Calculated properties

dissociation of adsorbed CH3CH2CH2 into adsorbed CH3CHCH2 and H on Ru(0001) by harmonic transition-state theory on RPBE//rev-vdW-DF2 → lg(k_fwd/s⁻¹) at 200 °C 11.5, lg(k_fwd/s⁻¹) at 300 °C 11.8, lg(k_fwd/s⁻¹) at 400 °C 11.9, log10(k_rev/s⁻¹) at 300 °C, per site at unit coverages 7.7
the second transition state in the aqueous cleavage of the Si-N bond of Si(OH)3-NHSi(CH3)3 (a cluster model of SiCN) by acid hydrolysis with H3O⁺, 3 further explicit waters, etchant at 1 mol/L, associative path; at this point: Si-N breaks and 2 H transfers by B3LYP-D4/C-PCM → Si–N distance to the leaving group 2.392 Å, abs(ν_imag) 149 cm^-1
β-Ga2O3 (C2/m, #12), gallium monovacancy (V_Ga), tetrahedrally coordinated Ga site, q = -3, without scattering by free carriers, orientation-averaged by PBEsol (partly with r2SCAN force constants) + T-matrix and Boltzmann transport (remark: the same calculation in r2SCAN missed its lab check on dopants that give free carriers; the defect's scattering is probably a little low; the change in the bonds probably reaches beyond the atoms calculated; a lower structure may have been missed; this charge state may not be the stable one) → threshold defect concentration (10% decrease in lattice thermal conductivity κ_lat, 300 K) 2.5e+19 cm⁻³, threshold defect concentration (50% decrease in lattice thermal conductivity κ_lat, 300 K) 3.7e+20 cm⁻³
diamond cubic Si, complex of a Ga substitutional and C in an interstitial position, charge 0, spin 1/2, about C2v symmetry, nucleus: Si with 4 Si at 2.36 to 2.37 Å, 4.95 Å from the atom with the most spin, mean of 4 alike by DD-PBE0 on HSE06 geometries → Voronoi spin population of the atom 0.002 electrons